A Mo atom (bonded to 5 Cl) of intact adsorbed MoCl5 on 0.5 ML O(3-fold hollow)/Mo(110)-(2×1) (0.89 nm⁻² coverage) was studied in PBEsol ΔSCF on r2SCAN+rVV10 geometries (remark: its lab check passed, but had no case like this; partly dissociated, with a bond stretched by over 18%; at best metastable, as a reacted form is lower; about the mean of a spin-split line; less sure for a transition metal in a compound), where its core-level Mo 3d5/2 binding energy (from the Fermi level, calibrated to one measured line) equals 228.96 eV and its core-level Mo 3d5/2 binding-energy shift (relative to the substrate's own line) equals 1.07 eV.